non-crystalline InGaZnO$_{4}$, O atom (bonded to 4 Zn; 3.52 Å from the defect) at interstitial H (charge +1; as a hydroxyl; nearest metals Zn at 2.3 Å, Ga at 2.4 Å, Zn at 2.8 Å, In at 3.0 Å and Ga at 3.1 Å) by DFT (r2SCAN) (remark: such values missed their lab check; a learned potential made the glass; the structure isn't a minimum in HSE06; includes a lasting rearrangement of the glass) -> ¹⁷O NMR quadrupolar coupling parameter C_Q 3.07 MHz, electric field gradient asymmetry parameter 0.42